First-principles data

La2Zn2SiGe [C2221, No. 20]; MACE-MPA-0 (machine-learned potential); polycrystalline shear wave velocity: 2.805 km s⁻¹; Debye temperature from elastic constants: 324.9 K
CdZnSiGeAs4 [I-4, No. 82]; LDA; polycrystalline shear wave velocity: 2.622 km s⁻¹; Debye temperature from elastic constants: 306.3 K